Simulation summary

Task: estimate the ωB97M-V//ωB97X-D3(BJ) result for the gas-phase dissociative ionization e⁻ + Rh(iPr-amd)(CO) → Rh(iPr-amd)⁺ + CO + 2 e⁻ (iPr-amd: N,N'-diisopropylacetamidinato) (remark: not checked against measurements).
Answer: 0 K thermochemical threshold energy 8.27 eV

Task: estimate the B2GP-PLYP-D3(BJ)//ωB97X-D3(BJ) result for the gas-phase dissociative ionization e⁻ + AsMe2(SMe) → AsMe2 + SMe⁺ + 2 e⁻ (remark: not checked against measurements).
Answer: 0 K thermochemical threshold energy 11.72 eV

Task: estimate the CCSD(T)//ωB97X-D3(BJ) result for the gas-phase dissociative ionization e⁻ + TeMeCl → TeCl⁺ + CH3 + 2 e⁻ (remark: not checked against measurements).
Answer: 0 K thermochemical threshold energy 11.06 eV

Q: What does B2GP-PLYP-D3(BJ)//ωB97X-D3(BJ) give for the gas-phase ion-pair formation e⁻ + EtOH → CH2CH2OH⁺ (rearranged) + H⁻ + e⁻ (parent molecule: ethanol) (remark: not checked against measurements)?
A: The 0 K thermochemical threshold energy is 10.09 eV.